Simulation summary

## La₃ScZn₄ (P4/mmm)
r²SCAN results
average QTAIM charge of La: 1.08 e
average QTAIM charge of Sc: 1.41 e
average QTAIM charge of Zn: -1.16 e

## Pu₂Br₂F₃ (C2/m)
r2SCAN+U results
average QTAIM charge of Pu: 1.91 e
average QTAIM charge of Br: -0.69 e
average QTAIM charge of F: -0.81 e

## MgAu₂Zn (P4/mmm)
r²SCAN results
average QTAIM charge of Mg: 1.63 e
average QTAIM charge of Au: -1.07 e
average QTAIM charge of Zn: 0.51 e

## langbeinite K₂Mg₂(SO₄)₃
r²SCAN results
average QTAIM charge of K: 0.90 e
average QTAIM charge of Mg: 1.80 e
average QTAIM charge of S: 4.13 e
average QTAIM charge of O: -1.48 e

## CaCo₂Ga₅ (Immm)
r²SCAN results
average QTAIM charge of Ca: 1.40 e
average QTAIM charge of Co: -0.67 e
average QTAIM charge of Ga: -0.01 e

## C₁₈H₆Ag₂N₁₄ (P2₁/c)
r2SCAN+rVV10 results
average QTAIM charge of Ag: 0.76 e
average QTAIM charge of C: 0.73 e
average QTAIM charge of N: -1.10 e
average QTAIM charge of H: 0.12 e

## La[B(OH)₄](SO₄)·H₂O (P1̄)
r2SCAN+rVV10 results
average QTAIM charge of La: 2.35 e
average QTAIM charge of H: 0.63 e
average QTAIM charge of B: 2.44 e
average QTAIM charge of S: 4.08 e
average QTAIM charge of O: -1.41 e

## MoPdPt₁₄ (P4/mmm)
r²SCAN results
average QTAIM charge of Mo: 1.33 e
average QTAIM charge of Pd: 0.18 e
average QTAIM charge of Pt: -0.11 e

## Fe₂(SO₄)₃ (R3̄)
r2SCAN+U results
average QTAIM charge of Fe: 2.10 e
average QTAIM charge of S: 4.15 e
average QTAIM charge of O: -1.39 e

## KOsF₈ (P4/nmm)
r²SCAN results
average QTAIM charge of K: 0.94 e
average QTAIM charge of Os: 3.24 e
average QTAIM charge of F: -0.52 e

## Cs₂BaU₂Se₇ (I4/mmm)
r2SCAN+rVV10 results
average QTAIM charge of Cs: 0.81 e
average QTAIM charge of Ba: 1.56 e
average QTAIM charge of U: 1.98 e
average QTAIM charge of Se: -1.02 e

## FrK₂At₃ (P3̄m1)
r2SCAN+rVV10 results
average QTAIM charge of Fr: 0.79 e
average QTAIM charge of K: 0.82 e
average QTAIM charge of At: -0.81 e

## LaPd4CuIn2 (R-3m)
r²SCAN results
average QTAIM charge of La: 1.58 e
average QTAIM charge of Pd: -0.70 e
average QTAIM charge of Cu: 0.19 e
average QTAIM charge of In: 0.52 e

## Sc2Co5NiB2 (P4/mbm)
r²SCAN results
average QTAIM charge of Sc: 1.53 e
average QTAIM charge of Co: -0.31 e
average QTAIM charge of Ni: -0.28 e
average QTAIM charge of B: -0.62 e

## C7H8MnN4O3 (P-1)
r2SCAN+rVV10 results
average QTAIM charge of Mn: 1.57 e
average QTAIM charge of C: 0.27 e
average QTAIM charge of O: -1.28 e
average QTAIM charge of N: -0.51 e
average QTAIM charge of H: 0.30 e

## Na₃V(SO₄)₃ (P1̄)
r2SCAN+U results
average QTAIM charge of Na: 0.91 e
average QTAIM charge of V: 2.07 e
average QTAIM charge of S: 4.09 e
average QTAIM charge of O: -1.42 e

## WFe4Pt5 (P4/mmm)
r²SCAN results
average QTAIM charge of W: 0.93 e
average QTAIM charge of Fe: 0.76 e
average QTAIM charge of Pt: -0.79 e

## BaLa₂CuS₅ (I4/mcm)
r²SCAN results
average QTAIM charge of Ba: 1.54 e
average QTAIM charge of La: 1.89 e
average QTAIM charge of Cu: 0.63 e
average QTAIM charge of S: -1.19 e

## CrMnCo₂ (I4/mmm)
r²SCAN results
average QTAIM charge of Cr: 0.50 e
average QTAIM charge of Mn: 0.25 e
average QTAIM charge of Co: -0.37 e

## Ag3AsS4 (P-43n)
r²SCAN results
average QTAIM charge of Ag: 0.47 e
average QTAIM charge of As: 1.16 e
average QTAIM charge of S: -0.64 e

## ThP2N4 (C2)
r²SCAN results
average QTAIM charge of Th: 2.58 e
average QTAIM charge of P: 2.82 e
average QTAIM charge of N: -2.06 e

## Nb₄CoP (P4/mcc)
r²SCAN results
average QTAIM charge of Nb: 0.66 e
average QTAIM charge of Co: -1.27 e
average QTAIM charge of P: -1.38 e

## Sr2IrPt3Ga4 (P-4m2)
r²SCAN results
average QTAIM charge of Sr: 1.43 e
average QTAIM charge of Ir: -0.95 e
average QTAIM charge of Pt: -1.29 e
average QTAIM charge of Ga: 0.49 e

## Ru₂ZnSi (Cmcm)
r²SCAN results
average QTAIM charge of Ru: -0.67 e
average QTAIM charge of Zn: 0.37 e
average QTAIM charge of Si: 0.96 e

## BaCu5Al2 (Immm)
r²SCAN results
average QTAIM charge of Ba: 1.17 e
average QTAIM charge of Cu: -0.67 e
average QTAIM charge of Al: 1.09 e

## Zr₂CoRu (P4/mmm)
r²SCAN results
average QTAIM charge of Zr: 1.45 e
average QTAIM charge of Co: -1.27 e
average QTAIM charge of Ru: -1.63 e

## Li2CdO2 (P-3m1)
r²SCAN results
average QTAIM charge of Li: 0.88 e
average QTAIM charge of Cd: 1.18 e
average QTAIM charge of O: -1.47 e

## ZrMn₄P₂ (P4₂/mnm)
r²SCAN results
average QTAIM charge of Zr: 1.63 e
average QTAIM charge of Mn: 0.31 e
average QTAIM charge of P: -1.44 e

## Pt₆Zn₂B (Fm3̄m)
r²SCAN results
average QTAIM charge of Pt: -0.36 e
average QTAIM charge of Zn: 0.80 e
average QTAIM charge of B: 0.55 e

## Ta₂Sn (I4/mmm)
r²SCAN results
average QTAIM charge of Ta: 0.25 e
average QTAIM charge of Sn: -0.50 e

## Y₄PSeS₂ (P2/m)
r²SCAN results
average QTAIM charge of Y: 1.76 e
average QTAIM charge of P: -2.11 e
average QTAIM charge of Se: -1.55 e
average QTAIM charge of S: -1.68 e

## C₁₅H₁₉BBr₂Fe (P1̄)
r2SCAN+rVV10 results
average QTAIM charge of Fe: 0.83 e
average QTAIM charge of B: 1.87 e
average QTAIM charge of C: -0.14 e
average QTAIM charge of H: 0.03 e
average QTAIM charge of Br: -0.62 e